We ran PET-OMat-S (machine-learned potential) on Mn substituting for Hf in C15 HfZn2 (Fd-3m) (1 in 8) and found that its substitution energy is 0.85 eV.
When a Sb atom occupying a Pb lattice site in A15 Nb3Pb (Pm-3n) (1 out of 8) is calculated with DFT-r2SCAN, the substitution energy is -1.54 eV.